Calculated properties

ωB97X-D3(BJ) gives the gas-phase reaction MoOCl4 + Si(CH3)(OSiH3)3 → Mo(OSi(OSiH3)3)(CH3)Cl4 (second reactant: a molecular model of a methyl; surface modeled: a low-k organosilicate) a q<sub>Hirshfeld</sub>(Mo) in the first reactant of 0.82 e, a reacting Si-C bond distance in reactant 2 of 1.84 Å, a Mayer bond order of the second reactant's reacting silicon–carbon bond of 1.22 and a second reactant's Hirshfeld charge on the reaction-site silicon atom of 0.57 e.

ωB97X-D3(BJ) gives the gas-phase addition reaction of MoO<sub>2</sub>Br<sub>2</sub> with HF giving MoO(OH)Br<sub>2</sub>F a q<sub>Hirshfeld</sub>(Mo) in the first reactant of 0.83 e, a reacting H-F bond distance in reactant 2 of 0.93 Å and a Mayer bond order of the second reactant's reacting hydrogen–fluorine bond of 0.97.

ωB97X-V predicts that the gas-phase oxidative addition MoCp(CO)(NO) + HBr → MoHCpBr(CO)(NO) has a q<sub>Hirshfeld</sub>(Mo) in the first reactant of 0.43 e.

ωB97X-D3(BJ) predicts that MoI<sub>4</sub> + HI → MoHI<sub>5</sub> (gas phase, oxidative addition) has a q<sub>Hirshfeld</sub>(Mo) in the first reactant of 0.34 e, a reacting I-H bond distance in reactant 2 of 1.61 Å, a Mayer bond order of the second reactant's reacting iodine–hydrogen bond of 0.99 and an iodine partial charge in reactant 2 (Hirshfeld scheme) of -0.06 e.

ωB97X-D3(BJ) gives the gas-phase reaction Mo((CH3)3CN)2(N(CH3)2)2 + SiH3OH → Mo((CH3)3CNH)((CH3)3CN)(N(CH3)2)2(OSiH3) (second reactant: a molecular model of a lone silanol, in its smallest model; surface modeled: silica) a q<sub>Hirshfeld</sub>(Mo) in the first reactant of 0.76 e, a reacting H-O bond distance in reactant 2 of 0.96 Å and a Mayer bond order of the second reactant's reacting hydrogen–oxygen bond of 0.94.